{"compound": "free-standing (011) slab of polar orthorhombic (Pca21) Hf0.5Zr0.5O2 with 8 cation layers", "system": "c as the polar axis, Hf and Zr alternating plane by plane, 37 Å² slab cell with 1 × (F replacing O on its negative face plus F⁻ added on its positive face)", "method": "r²SCAN+rVV10", "remark": "the same calculation in HSE06 missed its lab check; the k-mesh can miss a band edge", "bulk-referenced IP on the positive side of the polarization [eV]": 8.62, "E_vac − E_VBM(bulk) at the negative polar surface [eV]": 6.59}